r2SCAN run on Al2YLaO6 (space group Pmn2_1), (010) surface plane finished: ionization energy = 6.0 eV
r2SCAN run on NbZn2Mg2Li3S8 (space group P-4), (110) surface plane finished: ionization energy = 5.8 eV
r2SCAN run on Al3CuPN5 (space group P-42_1m), (103) surface plane finished: ionization energy = 4.4 eV
r2SCAN run on Th7ZrN8H8 (space group F-43m), (110) surface finished: ionization energy = 3.8 eV
r2SCAN run on PbS2 (space group I4/mcm), (112) surface plane finished: ionization energy = 4.3 eV
r2SCAN run on CuAgBaSiSe4 (space group I-4), (100) surface plane finished: ionization energy = 4.8 eV
r²SCAN+rVV10 run on HfCs2O3 (space group Pnma), (001) surface plane finished: ionization energy = 3.3 eV
r2SCAN run on VCsN2 (space group Fd-3m), (111) surface plane finished: ionization energy = 2.5 eV
r²SCAN+rVV10 run on TiSn2O4 (space group P42/mbc), (110) surface finished: ionization energy = 4.9 eV
r2SCAN run on ScZnCuO3 (space group R3m), (11-20) surface plane finished: ionization energy = 4.5 eV
r²SCAN+D4 run on LiHTeO4 (space group Pc), (010) surface plane finished: ionization energy = 6.9 eV
r²SCAN+rVV10 run on InAgBa2Te3 (space group Cmce), (010) surface plane finished: ionization energy = 3.6 eV